Simulation summary

SevenNet-l3i5 (machine-learned potential) predicts that ordered AlP0.6As0.4 in R3m, No. 160 has a lowest optical phonon at the zone centre (negative if imaginary) of 54.41 cm⁻¹.

GGA-PBE predicts that hafnon (HfSiO4) (ε = +3.6% along [100], all other strain components zero) has a mean distance to the nearest neighbour of 1.732 Å, a shortest distance from O to its first shell of neighbours of 1.648 Å and a longest distance from O to its first shell of neighbours of 1.650 Å.

GGA-PBE gives AlTi3HfN3 in P-6m2, No. 187 (uniaxial [11-20] strain of +1%) a density of states within about 0.4 eV of the Fermi level of 0.286 states/eV per atom.

GGA-PBEsol predicts that AuKS in Cmcm, No. 63 (uniaxial [001] strain of -0.8%) (remark: without LO-TO splitting) has a top optical phonon of 331 cm-1.